Calculated properties

formula, symmetry, functional, ΔEf [eV per atom]
Cs2LiIrBr6, "P-3m1, no. 164", TM, -1.40
CdZn5S4Se2, "P3m1, no. 156", DFT-LDA, -0.79